DFT results

We ran transition-state theory on ωB97M-V//r²SCAN+rVV10 on (cyclopentadienyl)tris(dimethylamido)hafnium adsorbed on α-cristobalite SiO2(101) surface with 4.9 Cl atoms per nm² (surface cell area 1.63 nm²) (remark: not checked against measurements) and found that its log10[k_des,mol (s⁻¹)] at 150 °C is 10.9 and its log10[k_des,mol (s⁻¹)] at 250 °C is 12.4.
When tris(dimethylamino)silane adsorbed on a full inhibitor layer of butanethiol (bound by BuSH → C4H9S* + ½ H2; 6.1 per nm²), less one molecule per cell, on bare copper(111) (surface cell area 1.48 nm²) is calculated with transition-state theory on optB88-vdW//r²SCAN+rVV10 (remark: not checked against measurements; with estimated vibrations), the log10[k_des,mol (s⁻¹)] at 150 °C is 11.1 and the log10[k_des,mol (s⁻¹)] at 250 °C is 12.5.
When H2 adsorbed on amorphous HfO2 surface with 6.7 OH groups per nm² after chemisorption of Mo(CO)6 as Mo(CO)5* with elimination of CO (surface cell area 1.19 nm²) is calculated with transition-state theory on ωB97M-V//r²SCAN+rVV10 (remark: not checked against measurements; one patch of a glass that a learned potential made), the log10[k_des,mol (s⁻¹)] at 150 °C is 12.9, the log10[k_des,mol (s⁻¹)] at 250 °C is 13.0, the log10[k_des,mol (s⁻¹)] at 350 °C is 13.1 and the log10[k_des,mol (s⁻¹)] at 450 °C is 13.1.
When HfCl4 adsorbed on a full inhibitor layer of (dimethylamino)trimethylsilane (bound by SiMe3(NMe2) + H* → SiC3H9* + C2H7N; 3.4 per nm²) on Si(100)-(2×1), with one OH and one H on each dimer, and every OH on the same side of the row (1.18 nm² cell) is calculated with transition-state theory on HSE06-D3(BJ)//r²SCAN+rVV10 (remark: not checked against measurements; with estimated vibrations), the log10[k_des,mol (s⁻¹)] at 150 °C is 12.9.
When HfCl4 adsorbed on a full inhibitor layer of butyltrihydroxysilane (bound by Si(nBu)(OH)3 → SiC4H11O3* + ½ H2; 5.1 per nm²) on bare ruthenium(0001) (surface cell area 1.57 nm²) is calculated with transition-state theory on optB88-vdW//r²SCAN+rVV10 (remark: not checked against measurements; with estimated vibrations), the log10[k_des,mol (s⁻¹)] at 150 °C is 12.0 and the log10[k_des,mol (s⁻¹)] at 250 °C is 12.9.
We ran transition-state theory on rev-vdW-DF2//r²SCAN+rVV10 on bis(acetylacetonato)dicarbonylruthenium adsorbed on TiN(111), with a full layer of O in the places of the next N, and H on one O in three (1.62 nm² cell) (remark: not checked against measurements) and found that its log10[k_des,mol (s⁻¹)] at 150 °C is 12.3.
We ran transition-state theory on optB88-vdW//r²SCAN+rVV10 on WF6 adsorbed on a full inhibitor layer of bis(dimethylamino)dimethylsilane (bound by SiMe2(NMe2)2 → SiC4H12N* + C2H6N*; 1.3 per nm²) on bare W(110) (1.48 nm² cell) (remark: not checked against measurements; the inhibitors move aside, over an unknown barrier; with estimated vibrations) and found that its log10[k_des,mol (s⁻¹)] at 250 °C is 12.5.
We ran transition-state theory on rev-vdW-DF2//r²SCAN+rVV10 on tetrakis(dimethylamido)hafnium adsorbed on a full inhibitor layer of (dimethylamino)trimethylsilane (bound by SiMe3(NMe2) + H* → SiC3H9* + C2H7N; 3.3 per nm²), less one molecule per cell, on Si0.5Ge0.5(100) with OH on each dimer's Si and H on its Ge, on alternate sides of the row (surface cell area 1.22 nm²) (remark: not checked against measurements; one random arrangement of the alloy; with estimated vibrations) and found that its log10[k_des,mol (s⁻¹)] at 150 °C is 12.8.
We ran transition-state theory on optB88-vdW//r²SCAN+rVV10 on tricarbonyl(2,3-dimethylbutadiene)ruthenium adsorbed on β-Si3N4(0001) surface with 6.0 Cl atoms and 6.0 NH groups per nm² (surface cell area 1.50 nm²) (remark: not checked against measurements) and found that its log10[k_des,mol (s⁻¹)] at 150 °C is 11.8 and its log10[k_des,mol (s⁻¹)] at 250 °C is 13.0.